Calculated properties

According to rev-vdW-DF2//r2SCAN+rVV10, the reaction H* + H* → H2(g) (recombinative desorption) at the two atoms of one dimer (Si-H and Si-H) on otherwise clean germanium (001)-(2×1) surface whose top atomic layer is silicon (2.56 nm² surface cell) (remark: r2SCAN+rVV10 missed its lab check on barriers) has an activation barrier of 2.27 eV and a reverse barrier (from the adsorbed products) of 0.56 eV.

According to r2SCAN with a full core hole, an O atom (of a hydroxyl; neighbours Ga at 1.87 Å (which has 4 O), In at 2.21 Å (6 O); H at 0.991 Å; 0.99 Å from the defect) at interstitial H (charge +1; as a hydroxyl; nearest metals Ga at 2.4 Å, Ga at 2.5 Å, In at 2.5 Å, In at 2.6 Å and Zn at 3.3 Å) in glassy InGaZnO4 (remark: such values missed their lab check; a learned potential made the glass) has a shift of the onset of the O K-edge absorption (relative to the same atom without the defect) of 2.05 eV and a shift of the centroid of the O K-edge absorption (relative to the same atom without the defect) of 0.87 eV.

According to RPBE//rev-vdW-DF2, the reaction CH3CH2CH2CH2* → CH3CH2CH2CH* + H* on Al/Ni-terminated NiAl(110) (remark: not checked against measurements) has a reaction energy (each species adsorbed separately) of 0.41 eV.

At the r2SCAN+rVV10 level, the band of the rock of CH3 bonded to N (the highest in wavenumber of 4 such; 2 modes per cell) at the reacting site after the step N-H* + HfCp(NMe2)3 → N-Hf(C5H5)(NMe2)2* + HNMe2 on β-Si3N4(0001) covered with NH2 (6.0 nm⁻²) and NH (6.0 nm⁻²) (cell area 1.5 nm²) (remark: the product may have lower forms) shows a share of the named motion in the band of 68 %.

According to B2GP-PLYP-D3(BJ)//ωB97X-D3(BJ), the gas-phase dissociative ionization e⁻ + GaMe2(OH) → GaMe2⁺ + OH + 2 e⁻ (remark: not checked against measurements) has a thermochemical threshold energy at 0 K of 10.56 eV.

At the DD-RSH-CAM level, Y on B's site in h-BN (P63/mmc) shows a transition level above valence band (+1/0) of 1.31 eV, a transition level below conduction band (+1/0) of 5.42 eV, a transition level above valence band (0/-1) of 5.81 eV and a transition level below conduction band (0/-1) of 0.92 eV.

At the HSE06 on r2SCAN geometries level, an O atom (bonded to 2 In and 1 Ga; 2.71 Å from the defect) at an O vacancy holding one H (charge -1; as H on metal; the missing O was bonded to 1 In, 1 Ga and 1 Zn; nearest metals In at 2.0 Å, Zn at 2.1 Å, Ga at 2.6 Å, Ga at 3.2 Å and Zn at 3.5 Å) in non-crystalline In–Ga–Zn oxide with [In]:[Ga]:[Zn] = 1:2:1 (remark: such values missed their lab check; a learned potential made the glass; metals trap two of the electrons, and in HSE06 such forms are almost never as stable as charge +1; includes a lasting rearrangement of the glass) shows a quadrupole coupling C_Q of ¹⁷O of 5.26 MHz.

At the HSE06 (partly with r2SCAN force constants) + T-matrix and Boltzmann transport level, a substitutional In impurity at the Hf site (In_Hf) in monoclinic hafnium dioxide (P21/c) (q = -1, defect density 1×10²⁰ cm⁻³, without phonon-carrier scattering, orientational average) (remark: the same calculation in r2SCAN missed its lab check on dopants that give free carriers; the defect's scattering is probably a little low; the host's anharmonic force constants fit less well than usual) shows a reduction of the lattice thermal conductivity at 300 K of 4.9 % and an added thermal resistivity at 300 K of 3.9 m K/kW.